{"formula": "PdNiZn2", "sg": "P4/mmm, #123", "xc": "DFT (PBEsol)", "remark": "doubtful: it includes the strain energy of another functional's geometry", "formation enthalpy [eV/atom]": -0.36}